First-principles data

- polar orthorhombic (Pca21) Hf<sub>0.5</sub>Zr<sub>0.5</sub>O<sub>2</sub> with Ca on 6.25% of the cation sites and W on 6.25% of the cation sites, stress-free, one quasi-random Hf14Zr14Ca2W2O64 cell, uniform polarization reversal with oxygen crossing the cation planes, through Pbcm: DFT-LDA (remark: not checked against measurements) polarization switching barrier 135.1 meV per formula unit, energy of the switched state relative to the initial state, with the dopant sites unchanged 0.6 meV per formula unit, P<sub>s</sub> = ΔP/2 along the c axis 67.1 μC/cm2
- polar o-Hf<sub>0.5</sub>Zr<sub>0.5</sub>O<sub>2</sub> with 6.25% of the cations replaced by La and 1.56% of the O sites left vacant as compensation, (111) film at -1% biaxial strain, one quasi-random Hf15Zr15La2O63 cell, uniform polarization reversal with the polar and spacer layers swapping roles: r2SCAN+rVV10 (remark: not checked against measurements) polarization switching barrier 54.3 meV per formula unit, energy of the switched state relative to the initial state, with the dopant sites unchanged 32.2 meV per formula unit, P<sub>s</sub> = ΔP/2 along the c axis 50.2 μC/cm2, out-of-plane spontaneous polarisation 29.5 μC/cm2